DFT results

Crystal & Symmetry & Theory & Electron-phonon coupling strength λ & Electron MFP at room temperature [nm] \\
\hline
Ag2Au & Cmcm & DFT (PBEsol) & 0.166 & 33.98 \\